Crystal & System & Functional & Remark & Binding energy before reaction (negative if bound) [eV] \\
\hline
α-cristobalite SiO$_2$(101) with 4.9 Q3 silanols (single Si-OH) per nm² & reaction O-GaEt2* + OH → O-GaEt(OH)* + Et (ligand's substitution by a radical; following O-H* + GaEt3 → O-GaEt2* + C2H6; the grafted Ga is bonded to one O and one OH of the surface), A = 1.63 nm² per surface cell & r2SCAN+rVV10 & not checked against measurements; an electron probably moves on adsorption; the surface has already gained unpaired spins & -2.28 \\